Task: estimate the GGA-PBEsol result for Y₃PtZn₃Si₂ (101̄0) (space group #189) (slab thickness = 17.6 Å).
Answer: DOS within ~0.2 eV of EF 0.434 states/eV per atom

Task: estimate the vdW-DF2 result for wurtzite-stannite copper zinc tin sulfide.
Answer: computed max. energy gap near EF 0.695 eV and computed highest occupied to lowest unoccupied eigenvalue gap 0.077 eV

Task: estimate the PET-OMat-S (machine-learned potential) result for HfPdSi (101̄0) (space group #189) (slab thickness = 13.2 Å).
Answer: specific surface energy 1.77 J m⁻²

Task: estimate the PBEsol+D3(BJ) result for Ca₃Ag₃As₂Sb (101̄0) (space group #189) (slab thickness = 18.7 Å) (remark: doubtful: it includes the strain energy of another functional's geometry).
Answer: specific surface energy 1.39 J m⁻²

Task: estimate the MACE-MPA-0 (machine-learned potential) result for Mg₂CdZnTe₄ (space group #160).
Answer: E_form -0.69 eV/atom

Q: What does vdW-DF2 give for a neutral vacancy on the Ge sublattice (5-fold site) in Ca₂PdCu₄Ge₃ (space group #115) (30 atoms per supercell)?
A: The DOS within ~0.4 eV of EF is 0.419 states/eV per atom.

Q: What does HSE give for CaCdOS (space group Pmm2)?
A: The volume is 18.4 A^3/atom.

Task: estimate the r²SCAN result for SnNi2S3 (space group P-3m1).
Answer: DOS within ~0.4 eV of EF 0.325 states/eV per atom and spin polarization near EF 10.25 %

Q: What does DFT-LDA give for Ca₂Cu₄GaSi₃ (space group #115)?
A: The DOS within ~0.4 eV of EF is 0.402 states/eV per atom.

Q: What does GGA-PBEsol give for a substitutional Ni impurity at the Al site in TaIr₃Al₂ (space group #123) (1 out of 8)?
A: The ΔE_sub is 2.40 eV.

Task: estimate the HISS result for Al2MnWO8 (space group Cmmm).
Answer: computed bandgap energy 2.59 eV

Q: What does DFT-LDA give for Rh₂Si (100) (space group #62) (slab thickness = 10.7 Å)?
A: The DOS within ~0.2 eV of EF is 0.801 states/eV per atom.

Task: estimate the GGA-PBEsol result for Sc₄InGeC₂ (112̄0) (space group #187) (slab thickness = 4.9 Å).
Answer: specific surface energy 1.61 J m⁻²

Q: What does HSE give for ScMnCo₂C (space group #10)?
A: The DOS within ~0.4 eV of EF is 0.193 states/eV per atom, the spin polarization near EF is 31.46 % and the maximum local spin moment is 3.130 μB.

Task: estimate the HSEsol result for HfVO4 (space group I41md).
Answer: magnetic moment 0.17 μ_B/atom

Task: estimate the HSE result for a substitutional S impurity at the Cl site in K₄HClBr₂ (space group #10) (1 out of 4).
Answer: ΔE_sub 3.29 eV